{"formula": "Sc₄ZnC₂Pb", "sg": "P-6m2, No. 187", "xc": "PET-OMAD-S (machine-learned potential)", "shear modulus (Hill average) [GPa]": 40.80, "Young's modulus (Hill average) [GPa]": 104.0, "elastic constant C11 [GPa]": 156.6, "elastic constant C12 [GPa]": 51.97, "elastic constant C13 [GPa]": 39.13, "elastic constant C33 [GPa]": 124.8}
{"formula": "HfSiSe", "sg": "P4/nmm, No. 129", "xc": "r2SCAN meta-GGA", "remark": "doubtful: it relaxed to a cell whose proportions differ from the given one's by over 8%", "shear modulus (Hill average) [GPa]": 46.41, "Young's modulus (Hill average) [GPa]": 107.4, "elastic constant C11 [GPa]": 238.6, "elastic constant C12 [GPa]": 59.26, "elastic constant C13 [GPa]": 32.17, "elastic constant C33 [GPa]": 22.40}
{"formula": "Sc₂YAs₃", "sg": "I4/mmm, No. 139", "xc": "PET-OMAD-S (machine-learned potential)", "shear modulus (Hill average) [GPa]": 50.44, "Young's modulus (Hill average) [GPa]": 126.6, "elastic constant C11 [GPa]": 148.7, "elastic constant C12 [GPa]": 79.34, "elastic constant C13 [GPa]": 29.00, "elastic constant C33 [GPa]": 201.2}
{"formula": "Ga₄AlSb₃As₂", "sg": "R3m, No. 160", "xc": "PET-OMat-S (machine-learned potential)", "shear modulus (Hill average) [GPa]": 30.45, "Young's modulus (Hill average) [GPa]": 75.76, "elastic constant C11 [GPa]": 93.75, "elastic constant C12 [GPa]": 29.13, "elastic constant C13 [GPa]": 23.54, "elastic constant C33 [GPa]": 104.0}